{"compound": "ZrScV10", "space_group": "C2/m", "method": "optB88-vdW", "DOS within ~0.4 eV of EF [states/eV per atom]": 1.606}